{"formula": "Ca4Ba3Cs", "sg": "No. 123", "xc": "DFT-r2SCAN", "energy of formation [eV/atom]": 0.05}
{"formula": "ordered Ga0.5Al0.5Te", "sg": "No. 186", "xc": "r2SCAN+rVV10", "energy of formation [eV/atom]": -0.44}
{"formula": "SnAl2Si2O8", "sg": "No. 15", "xc": "DFT-r2SCAN", "energy of formation [eV/atom]": -2.84}
{"formula": "AlPtO4", "sg": "No. 109", "xc": "DFT-r2SCAN", "energy of formation [eV/atom]": -1.68}
{"formula": "WAlSi2ON4F", "sg": "No. 160", "xc": "DFT-r2SCAN", "energy of formation [eV/atom]": -1.77}
{"formula": "TaMoCN", "sg": "Pmm2", "xc": "DFT-r2SCAN", "energy of formation [eV/atom]": -0.73}
{"formula": "Rb3Ca2W2O12As", "sg": "No. 15", "xc": "DFT-r2SCAN", "energy of formation [eV/atom]": -2.47}
{"formula": "Rh3NiFe8", "sg": "No. 123", "xc": "DFT-r2SCAN", "energy of formation [eV/atom]": -0.13}